compound & system & method & remark & log10 of the site-normalised net rate (s⁻¹) at 150 °C, parallel reactions not considered & log10 of the site-normalised net rate (s⁻¹) at 250 °C, parallel reactions not considered & log10 of the site-normalised net rate (s⁻¹) at 350 °C, parallel reactions not considered \\
\hline
amorphous HfO2 with 6.7 OH per 100 Å² of surface & reaction O-[C6H12BO2]* + Hf(NMe2)4 → O-Hf(NMe2)3* + [C6H12BO2]NMe2 (Hf(NMe2)4 = tetrakis(dimethylamido)hafnium) at a full inhibitor layer of pinacolborane (bound by HBpin + H* → BC6H12O2* + H2; 3.3 per nm²), 1.19 nm² surface unit cell, gas-phase pressure of 10 Pa & transition-state theory on ωB97M-V//r²SCAN+rVV10 & not checked against measurements; from a constrained structure, not a true saddle; one patch of a glass that a learned potential made; the final products' energy is unknown; with estimated vibrations & -74.8 & -62.0 & -53.3 \\